Calculated properties

Q: What does r2SCAN with the coupling to phonons give for Sr2CuGa (Amm2) (spin-orbit: if heavy)?
A: The γ (r2SCAN, with SOC correction if any) is 9.00 mJ/(mol K²).

Q: What does r2SCAN meta-GGA give for NaAu3O4 (P21/c)?
A: The K_0 is 84 GPa.

Q: What does r2SCAN meta-GGA give for the (100) surface of MgO2 (Pa-3)?
A: The E_surf is 1.04 J/m^2.

Task: estimate the r2SCAN meta-GGA result for Y4ZrSi3 (P-31m, trigonal).
Answer: maximum local magnetic moment 0.08 μB, saturation magnetization 0.01 T and spin polarization ratio at the Fermi energy (absolute value) 9 %

Q: What does HSE06 hybrid DFT give for Cd4ZnO5 (R-3m)?
A: The ΔH_f is -1.08 eV/atom.

Task: estimate the G0W0 from r2SCAN, with spin-orbit coupling where it matters, averaged at 300 K, over all directions result for GeSe2 (germanium diselenide) (Fdd2, orthorhombic) (start: r²SCAN, carriers: electrons).
Answer: average electron effective mass (G0W0) 1.89 mₑ

Q: What does r2SCAN+rVV10 give for In4SbTe3 (Pm-3m, cubic)?
A: The ω_p,mid/ω_p,max (principal values) is 1, the flat-surface solar absorptance is 42 %, the T_vis (daylight, 10 nm thick film) is 23 %, the −Re(ε)/Im(ε) at a wavelength of 633 nm is 0.00, the reflectance R at λ = 633 nm is 50 % and the 633 nm reflectivity contrast between light polarizations is 0 points.

Q: What does DFT (PBEsol) give for Ac3Bi2Te (Immm)?
A: The modulus of rigidity (G) is 27 GPa and the Young's modulus is 68 GPa.